First-principles data

Crystal & Symmetry & Functional & Plasma frequency ω$_p$ [eV] & RMS Fermi velocity [×10⁵ m/s] & Bulk resistivity × electron mean free path [×10⁻¹⁶ Ω m²] & Minimum plasma energy ħω_p [eV] & ω$_p$,max [eV] & Best-axis ρλ [×10⁻¹⁶ Ω m²] \\
\hline
CoPtY$_2$ & Amm2 & r2SCAN & 2.68 & 2.64 & 21.5 & 1.86 & 3.47 & 15.1 \\
AlC$_2$SiV$_4$ & P$\bar{6}$m2 & r2SCAN & 3.87 & 3.89 & 14.2 & 1.44 & 4.62 & 10.3 \\